Calculated properties

Calculations on Ti(CH3)Cl3 on Al-terminated Al3Ti(110) with rev-vdW-DF2 yield a longest Ti-Cl bond length within the adsorbate of 2.46 Å.